{"formula": "α-quartz SiO2", "sg": "P3221", "case": "Hf on Si's site next to interstitial K, charge +1, atom: K with 8 O at 2.42 to 2.98 Å and 3 Si at 2.96 to 3.09 Å, part of the defect", "xc": "DFT-r2SCAN", "Bader charge of K (ground state) [e]": 0.84}
{"formula": "cubic boron nitride (BN)", "sg": "#216", "case": "lanthanum-on-boron substitution (La_B), charge state +2, free-carrier scattering neglected, defect concentration 1 × 10²⁰ cm⁻³", "xc": "HSE06 (partly with r²SCAN force constants) + T-matrix and Boltzmann transport", "remark": "the same calculation in r2SCAN missed its lab check on dopants that give free carriers; from a small supercell, whose images affect the defect strongly", "lattice thermal conductivity at 300 K (with only the defect's mass change) [W/(m K)]": 341}
{"formula": "gaseous Nb(SiMe3)Cl3", "case": "name: trichloro(trimethylsilyl)niobium", "xc": "ωB97M-V//ωB97X-D3(BJ)", "remark": "not checked against measurements", "adiabatic electron affinity [eV]": 2.38}
{"formula": "tetragonal SrTiO3", "sg": "I4/mcm", "case": "vanadium (V, which isn't a vacancy) on Ti's site, charge 0, spin 1/2, about C1 symmetry", "xc": "PBEsol on HSE06 geometries", "remark": "some of the distortion may be the host's own", "net spin on all the O atoms [electrons]": 0.04, "net spin on all the Sr atoms [electrons]": 0.01, "net spin on all the Ti atoms [electrons]": 0.22, "net spin on all the V atoms [electrons]": 0.73}
{"formula": "fluorinated wurtzite ZnO(10-10), with 11.9 F per nm²", "case": "Mo atom (bonded to 2 O and 2 Cl, and to O and F of the surface) of intact adsorbed MoO2Cl2, coverage 0.75 per nm²", "xc": "r²SCAN on r²SCAN+rVV10 geometries", "remark": "the surface is metastable, as it has a lower form; partly dissociated, with a bond stretched by over 18%; at best metastable, as a reacted form is lower; a bond of the surface opens; less sure, as electrons probably drifted into a level that the hole pulls down", "Bader charge of Mo (with the core hole, counting its charge) [e]": 2.33, "adsorbate's gain of Bader electrons with the core hole (which overstates the charge transfer)": 0.58}
{"formula": "hydroxylated m-ZrO2(001) (7.5 μ-OH per nm²)", "case": "band of the bend of OH bonded to Mo and two Zr (mixed with the bend of OH bonded to two Zr; the higher in wavenumber of 2 such; one mode per cell) at the reacting site after the step O-H* + MoO2Cl2 → O-MoO2Cl* + HCl, A_cell = 1.1 nm²", "xc": "r²SCAN+rVV10", "remark": "such values missed their lab check in r2SCAN+rVV10; the product may have lower forms", "harmonic wavenumber [cm-1]": 769}
{"formula": "an As dangling bond (backed by two Ga and one As) with added F near the interface of Al2O3 on As-terminated GaAs(001)", "case": "1.2 Å into the GaAs from interface 2, the lower As-terminated (001) face of GaAs against Al2O3", "xc": "DFT-HSE06", "remark": "one site in one model; one charge is only metastable; a lower structure may be missing; the passivant doesn't stay bonded at the defect; the defect moves or rebonds away from this site; its depth differs with its charge; this method missed its lab check", "transition level above valence band of GaAs (-1/-2) [eV]": -0.17}
{"formula": "β-Si3N4(0001) with NH2 and NH coverages of 6.0 and 6.0 nm⁻²", "case": "band of the symmetric N-H stretch of weakly hydrogen-bonded NH2 bonded to Si (one mode per cell) at the reacting site after the step N-H* + Ru(EtCp)(dmpd) → N-Ru(EtCp)* + Hdmpd (dmpd = 2,4-dimethylpentadienyl), A_cell = 1.5 nm²", "xc": "r²SCAN+rVV10", "remark": "such values missed their lab check in r2SCAN+rVV10; the product may have lower forms; rough for a hydrogen-bonded group", "anharmonic wavenumber (Morse estimate) [cm-1]": 3284}
{"formula": "one Fe adatom on O/TiN(111) (θ_O = 1 ML, O on the sites of the next N layer)", "xc": "RPBE", "remark": "the same calculation in r2SCAN+rVV10 missed its lab check on barriers; an idealized termination", "hopping diffusion barrier in the easiest direction [eV]": 0.526}
{"formula": "cyclo[CCHCHCHCH] adsorbed on Si-terminated MnP-type RhSi(011) (axes b < a < c) precovered with 12.6 Si per nm²", "case": "1.58 nm² cell", "xc": "optB88-vdW//rev-vdW-DF2", "remark": "the same calculation in rev-vdW-DF2 missed its lab check on clean surfaces; the surface itself rearranges; the search may have missed a lower arrangement of the layer", "formation energy (against CH4(g) and H2(g)) [eV]": 5.21, "change in adsorption energy from the clean surface (positive if weaker) [eV]": -0.34}
{"formula": "cubic trinickel silicide (Ni3Si)", "sg": "#221", "case": "tungsten-on-silicon substitution (W_Si)", "xc": "optB86b-vdW on r²SCAN geometries", "remark": "not checked against measurements", "solution energy (against bulk W and bulk Si) [eV]": 1.53}
{"formula": "P21/c Hf0.75Zr0.25O2 with 12.5% of the cations replaced by Y, charge-balanced by O vacancies at 3.12% site concentration", "case": "fully relaxed, single Hf21Zr7Y4O62 SQS", "xc": "DFT-r2SCAN", "mean static permittivity (at fixed strain)": 18.0, "lowest principal static permittivity (at fixed strain)": 15.6, "middle principal static permittivity (at fixed strain)": 18.4, "highest principal static permittivity (at fixed strain)": 20.0}